Computed values

We ran MACE-MPA-0+D3(BJ) (machine-learned potential) on V_I^0 in Ca2CdI6 [P-31m] (supercell size: 27 atoms, reference: pure elements) and found that its energy of formation is 2.50 eV.
When Al2SnI6 [R3] is calculated with evGW0@r2SCAN, the theoretical VBM–CBM gap is 3.70 eV.
When Ag_i^0 in Ca2AgZn5 [P21/m] (supercell size: 32 atoms, reference: pure elements) is calculated with PET-OMAD-S (machine-learned potential), the energy of formation is 0.14 eV.
We ran MS-B86bl on Ta5WAs6 [Amm2] and found that its theoretical VBM–CBM gap is 0.00 eV.
When Nb3V3Mo6Si4 [P1] is calculated with GGA-PBEsol, the atomic volume is 14.3 Å3/atom.
We ran AM05 on S_B in ReB2-type WB2 (1 out of 16) and found that its DOS within ~0.4 eV of EF is 0.241 states/eV per atom.
When Ca3Ag2Zn(100) surface [Cmmm] (12.8 Å thick film) is calculated with PET-OMat-S (machine-learned potential), the surface energy γ is 0.51 J m-2.
When Cl_C in Ti6CSb2 [P-62m] (1 out of 6) is calculated with GGA-PBEsol, the DOS within ~0.4 eV of EF is 0.905 states/eV per atom.
We ran mBEEF on C_S^0 in LiCNS [Pnma] (supercell size: 32 atoms, reference: pure elements) (remark: doubtful: it includes the strain energy of another functional's geometry) and found that its energy of formation is 4.22 eV.
We ran r²SCAN on ScInS2(11-20) surface [P63/mmc] (9.2 Å thick film) and found that its VBM depth below vacuum is 4.33 eV.
We ran LDA on the (010) surface of Zr2NiS4 [Cm] (7.3 Å film) and found that its CBM depth below vacuum is 4.22 eV.
When a neutral Te vacancy in Mg2CdTeO6 [R3] (40-atom cell) is calculated with r²SCAN, the total magnetic moment per cell is 6 μB and the maximum local spin moment is 0.833 μB.